Calculated properties

G0W0@ωB97X-D3(BJ)//ωB97X-D3(BJ) run on gaseous MoBr4, name: molybdenum tetrabromide (remark: not checked against measurements) finished: binding energy of occupied level 7, counted from the highest, with levels of like energy grouped = 13.0 eV, binding energy of occupied level 8, counted from the highest, with levels of like energy grouped = 13.1 eV, binding energy of occupied level 9, counted from the highest, with levels of like energy grouped = 24.3 eV, binding energy of occupied level 10, counted from the highest, with levels of like energy grouped = 24.5 eV